First-principles data

crystal & case & functional & remark & core-level N 1s binding energy (from the vacuum level of the adsorbate-free surface, calibrated to one measured line) [eV] & core-level N 1s binding-energy shift (relative to the substrate's own line) [eV] \\
\hline
(0001) face of beta-Si$_3$N$_4$ bearing 6.0 NH$_2$ and 6.0 NH species per square nanometre & surface N atom (bonded to 2 H and Si, and to Hf of the adsorbate; 0.1 Å above the adsorbate-free surface's top heavy atom) beside the adsorbed product of the step N-Hf(NMe2)3* + NH3 → N-Hf(NH2)(NMe2)2* + HNMe2 (earlier: Hf(NMe2)4 binds at N-H and loses NMe2 as HNMe2), adsorbate coverage of 0.67 per nm² & HSE06 ΔSCF on r²SCAN+rVV10 geometries & its lab check passed, but had no case like this; the product may have lower forms & 402.67 & 2.23 \\